{"compound": "a-InGaZnO₄ cooled at a rate of 3 × 10¹² K/s", "system": "In atom (bonded to 6 O; 2.58 Å from the defect) at interstitial H (charge +1; as a hydroxyl; nearest metals In at 2.6 Å, Zn at 2.6 Å, In at 2.6 Å, Ga at 2.7 Å and Zn at 2.9 Å)", "method": "r²SCAN", "remark": "not checked against measurements; a learned potential made the glass; includes a lasting rearrangement of the glass; without the cell's charged background, about 0.2 eV higher per unit of positive charge; with the core hole its sign may differ", "initial-state contribution to the In 1s binding energy shift from the average over In atoms in the defect-free film [eV]": 0.38, "In 1s binding energy shift without final-state effects, relative to the same atom in the absence of the defect [eV]": 0.13}